Computed values

1. Ag3CuAl3 (I4mm), (110) surface, 8.4 Å film: HISS (remark: doubtful: it includes the strain energy of another functional's geometry) surface formation energy 0.96 J m⁻²
2. ZrNiCuAl (P-6m2), (11-20) surface, 6.2 Å film: MACE-MPA-0 (machine-learned potential) surface formation energy 1.74 J m⁻²
3. LuTlPo2 (R-3m), (11-20) surface, 13.2 Å film: HSE (remark: doubtful: it includes the strain energy of another functional's geometry) surface formation energy 0.39 J m⁻²
4. YWN3 (C2/m), (010) surface, 7.1 Å film: r²SCAN+SOC surface formation energy 1.44 J m⁻²
5. NbCoGe (F-43m), (110) surface, 10.0 Å film: HSE (remark: doubtful: it includes the strain energy of another functional's geometry) surface formation energy 2.76 J m⁻²
6. Co3Cu4(110) surface (Imm2), 10.1 Å film: r²SCAN surface formation energy 1.77 J m⁻²
7. BaNiGe2 (R-3m), (11-20) surface, 14.2 Å film: MACE-MPA-0 (machine-learned potential) surface formation energy 0.58 J m⁻²
8. Ru2Ni3Al5(100) surface (Cmmm), 4.1 Å film: r²SCAN+rVV10 (remark: doubtful: it includes the strain energy of another functional's geometry) surface formation energy 2.46 J m⁻²
9. Hf2Sn(001) surface (I4/mmm), 19.2 Å film: rev-vdW-DF2 (remark: doubtful: it includes the strain energy of another functional's geometry) surface formation energy 2.75 J m⁻²
10. USi2 (I41/amd), (100) surface, 3.8 Å film: HSEsol (remark: doubtful: it includes the strain energy of another functional's geometry) surface formation energy 1.87 J m⁻²
11. BeCdHgS3(11-20) surface (P3m1), 5.8 Å film: GGA-PBEsol surface formation energy 0.28 J m⁻²
12. CaScPt2Al(100) surface (I-4m2), 12.5 Å film: GGA-PBEsol surface formation energy 1.23 J m⁻²
13. ZrSbSe(100) surface (Immm), 5.6 Å film: DFT-LDA (remark: doubtful: it includes the strain energy of another functional's geometry) surface formation energy 1.22 J m⁻²
14. Zr5Fe4Rh(101) surface (P4/mmm), 9.3 Å film: GGA-PBEsol surface formation energy 2.56 J m⁻²
15. RhSb(001) surface (Pnma), 6.3 Å film: HSE (remark: doubtful: it includes the strain energy of another functional's geometry) surface formation energy 1.06 J m⁻²
16. Mg4Sc5Rh(101) surface (P4/mmm), 9.6 Å film: r²SCAN+rVV10 surface formation energy 1.42 J m⁻²
17. AuAl(101) surface (I4/mcm), 10.5 Å film: HSE03+SOC (remark: doubtful: it includes the strain energy of another functional's geometry) surface formation energy 1.13 J m⁻²
18. HfPtGe (P-62m), (10-10) surface, 17.4 Å film: r²SCAN surface formation energy 2.20 J m⁻²
19. SrPt2CuGa (I-4m2), (100) surface, 8.3 Å film: PBEsol+SOC surface formation energy 1.17 J m⁻²
20. BaY3Ru(001) surface (Pmma), 6.6 Å film: HSE (remark: doubtful: it includes the strain energy of another functional's geometry) surface formation energy 0.54 J m⁻²
21. Ru2Co2NiSi10(110) surface (C2/m), 9.1 Å film: PET-OMat-S (machine-learned potential) surface formation energy 1.54 J m⁻²
22. NbSn2(101) surface (I4/mcm), 4.3 Å film: DFT-LDA (remark: doubtful: it includes the strain energy of another functional's geometry) surface formation energy 1.16 J m⁻²
23. Hg2ZnSeTe2(010) surface (Cm), 4.4 Å film: MS1 (remark: doubtful: it includes the strain energy of another functional's geometry) surface formation energy 0.11 J m⁻²
24. RhAsS (P213), (110) surface, 12.2 Å film: r²SCAN+D3(BJ)-ATM surface formation energy 1.89 J m⁻²